When the (100) surface of Pt3Cu4 [I4/mmm] (4.1 Å film) is calculated with BEEF-vdW (remark: doubtful: it includes the strain energy of another functional's geometry), the surface energy is 1.65 J/m². We ran LDA on the orthorhombic HfCoGe(001) surface [Pnma] (slab thickness = 10.7 Å) (remark: doubtful: it includes the strain energy of another functional's geometry) and found that its surface energy is 2.82 J/m².